Computed values

crystal	space group	theory	average nearest-neighbor distance at the 6-coordinate Si site [angstrom]
Ca2Si3O8	C2/m	r2SCAN	1.808
Cu2NiSiO4	P2/m	r2SCAN	1.808
HfSiGe2O8	C2/m	r2SCAN	1.807